With r2SCAN+rVV10, we obtain for a neutral B-on-Ni antisite in Mg2Ni3B [R-3m] (24-atom cell) a density of states within about 0.4 eV of the Fermi level of 0.389 states/eV per atom. Calculations on Rh2Mg2Si [P4/mbm] with LDA yield a density of states within about 0.4 eV of the Fermi level of 0.410 states/eV per atom. Calculations on Te incorporated on the S sublattice (next to 2 Mo and 1 V) in VMo2ZrS8 [Pmm2] (1-in-16 replacement) with LDA yield a density of states within about 0.4 eV of the Fermi level of 0.580 states/eV per atom. With HISS, we obtain for a neutral Sn vacancy (site 3 of 4) in Ba2Ga3Sn5 [P-4m2] (30-atom cell) a density of states within about 0.4 eV of the Fermi level of 0.352 states/eV per atom. Calculations on CrMoAs2P2 [Cm] with HSE06 yield a density of states within about 0.4 eV of the Fermi level of 0.149 states/eV per atom and an energy of mixing from MoCrAs4 and MoCrP4 in the Cm structure of 17.12 meV/atom. Calculations on Cd substituting for Ti (next to 10 Pd and 4 Ti) in Ti3Pd5 [P4/mmm] (1 in 12) with r2SCAN yield a density of states within about 0.4 eV of the Fermi level of 0.739 states/eV per atom. With HSE06, we obtain for ZnNb6BaO9 [Pmm2] (dopant pair: middle) a density of states within about 0.4 eV of the Fermi level of 0.177 states/eV per atom. With AM05, we obtain for SnNiZr4 [P4/mcc] a density of states within about 0.4 eV of the Fermi level of 1.229 states/eV per atom. With r2SCAN+D3(BJ), we obtain for neutral interstitial N in ZnHf4N2 [P2_1/m] (28 atoms/cell) a density of states within about 0.4 eV of the Fermi level of 0.265 states/eV per atom. Calculations on NbSn [Cmcm] with MS-B86bl yield a density of states within about 0.4 eV of the Fermi level of 0.556 states/eV per atom. Calculations on Sn5Cu10Te14I [P1] with r2SCAN+SOC (remark: doubtful: the average over energy may be far from the value at the Fermi level itself, and can even change the other way) yield a density of states within about 0.4 eV of the Fermi level of 0.238 states/eV per atom. Calculations on a neutral Bi vacancy (next to 8 Bi, 2 Ca and 2 La) in Bi6LaCa [P4/mmm] (32 atoms/cell) with optPBE-vdW (remark: doubtful) yield a density of states within about 0.4 eV of the Fermi level of 0.604 states/eV per atom. With HSE06, we obtain for a neutral C vacancy in Sc4CN [P2/m] (24 atoms/cell) a density of states within about 0.4 eV of the Fermi level of 0.621 states/eV per atom. With PBEsol, we obtain for GaY3O [Pm-3m] a density of states within about 0.4 eV of the Fermi level of 0.551 states/eV per atom. Calculations on Bi incorporated on the Cu sublattice in rhombohedral CuLaO3 (1-in-8 replacement) with r2SCAN+SOC yield a density of states within about 0.4 eV of the Fermi level of 0.254 states/eV per atom. Calculations on Ta incorporated on the Hf sublattice (6-fold site) in Hf3Ge2 [P4/mbm] (x_Ta = 8.33%) with HSE06 yield a density of states within about 0.4 eV of the Fermi level of 0.431 states/eV per atom. With r2SCAN, we obtain for AgZrHf2N [P4/mmm] a density of states within about 0.4 eV of the Fermi level of 0.486 states/eV per atom. With r2SCAN, we obtain for a neutral C vacancy (site 1 of 2) in HfTa5C6 [C2/m] (36-atom cell) a density of states within about 0.4 eV of the Fermi level of 0.289 states/eV per atom. With HLE17, we obtain for Ta5Sr2O9 [P4/mmm] a density of states within about 0.4 eV of the Fermi level of 0.191 states/eV per atom. Calculations on neutral interstitial N in Ni2La3N3P2 [I4/mmm] (50 atoms/cell) with PBEsol yield a density of states within about 0.4 eV of the Fermi level of 0.325 states/eV per atom. Calculations on a neutral Ga vacancy in GaInCa2N2 [P4mm] (24 atoms/cell) with MVS yield a density of states within about 0.4 eV of the Fermi level of 0.294 states/eV per atom. With HISS, we obtain for a neutral Al vacancy in Al2InNiIr2Ti3 [Amm2] (27 atoms/cell) a density of states within about 0.4 eV of the Fermi level of 0.287 states/eV per atom. Calculations on Al incorporated on the Ta sublattice in L12 Co3Ta [Pm-3m] (1-in-8 replacement) with rVV10 yield a density of states within about 0.4 eV of the Fermi level of 1.248 states/eV per atom. Calculations on Ta2PbBaO6 [P4/mmm] with PBEsol yield a density of states within about 0.4 eV of the Fermi level of 0.338 states/eV per atom. With r2SCAN, we obtain for a neutral La vacancy (next to 6 Pt and 12 Zn) in La2Pt5Zn5 [Pmmm] (24-atom cell) a density of states within about 0.4 eV of the Fermi level of 0.393 states/eV per atom. Calculations on ScSbS2 [C2/c] with LDA yield a density of states within about 0.4 eV of the Fermi level of 0.188 states/eV per atom. Calculations on RhSr3N3 [P6_3/m] with LDA yield a density of states within about 0.4 eV of the Fermi level of 0.632 states/eV per atom. Calculations on neutral Ta on the Cu site in CuAu2Ta [P4/mmm] (32 atoms/cell) with PBEsol yield a density of states within about 0.4 eV of the Fermi level of 0.596 states/eV per atom. With TM, we obtain for VCr2Mn3 [P4/mmm] (remark: doubtful: the cells may be in different spin or electronic states, so their differences needn't come from the stated change) a density of states within about 0.4 eV of the Fermi level of 1.259 states/eV per atom. With r2SCAN, we obtain for Hf incorporated on the Ti sublattice (6-fold site) in Ti4C3Ge MAX phase (x_Hf = 12.5%) a density of states within about 0.4 eV of the Fermi level of 0.273 states/eV per atom. With LDA, we obtain for Fe incorporated on the vanadium sublattice in CsCl-type RuV (x_Fe = 25%) a density of states within about 0.4 eV of the Fermi level of 1.317 states/eV per atom, a spin polarisation near the Fermi level of -20.35 %, a net spin moment of the cell of 2.203 μB and a largest spin moment on one atom of 2.082 μB. Calculations on a neutral Se vacancy (next to 1 Ga and 3 Mn) in GaMn4CuSe8 [I-4m2] (28 atoms/cell) with r2SCAN yield a density of states within about 0.4 eV of the Fermi level of 0.351 states/eV per atom, a spin polarisation near the Fermi level of 97.79 %, a net spin moment of the cell of 32 μB and a largest spin moment on one atom of 4.139 μB.